First-principles data

HSE06 on r2SCAN geometries gives a Zn atom (bonded to 4 O; 2.74 Å from the defect) at an O vacancy (charge +2; the missing O was bonded to 2 In and 2 Zn; nearest metals Zn at 2.1 Å, In at 2.1 Å, In at 2.5 Å, Zn at 2.7 Å and Zn at 3.3 Å) in In-Ga-Zn oxide (amorphous, 1:1:2 metal atomic ratio) (remark: such values missed their lab check; a learned potential made the glass) a C_Q(⁶⁷Zn) of 25.1 MHz.
HSE06 on r2SCAN geometries predicts that a Zn atom (neighbours O at 1.94, 1.96 and 1.98 Å; H at 1.64 Å; nearest metal Zn at 2.85 Å; 1.64 Å from the defect) at interstitial H (charge -1; as H on metal; nearest metals Zn at 1.6 Å, In at 2.1 Å, Zn at 2.1 Å, Ga at 3.0 Å and In at 3.2 Å) in a-InGaZnO4 at a low density of 4.75 g/cm³ (remark: such values missed their lab check; a learned potential made the glass; usually not the lowest form at this charge) has a C_Q(⁶⁷Zn) of 18.2 MHz and a quadrupole asymmetry parameter η of 0.86.
r²SCAN predicts that a Zn atom (bonded to 4 O; 2.94 Å from the defect) at an O vacancy holding one H (charge +1; as H on metal; the missing O was bonded to 2 Ga and 2 Zn; nearest metals Ga at 1.8 Å, Zn at 2.0 Å, Ga at 2.5 Å, Zn at 2.7 Å and Zn at 2.9 Å) in amorphous Ga-Zn oxide (Ga:Zn = 1:1) (remark: such values missed their lab check; a learned potential made the glass; the sign means little, as η is near 1) has a C_Q(⁶⁷Zn) of -30.6 MHz and a quadrupole asymmetry parameter η of 0.90.
r²SCAN gives a Zn atom (bonded to 4 O; 3.73 Å from the defect) at an O vacancy (charge +2; the missing O was bonded to 1 In and 2 Ga; nearest metals In at 1.8 Å, Ga at 1.9 Å, Ga at 2.2 Å, Ga at 3.5 Å and Zn at 3.7 Å) in In-Ga-Zn oxide (amorphous, 1:2:1 metal atomic ratio) (remark: such values missed their lab check; a learned potential made the glass; includes a lasting rearrangement of the glass) a C_Q(⁶⁷Zn) of 34.8 MHz and a quadrupole asymmetry parameter η of 0.18.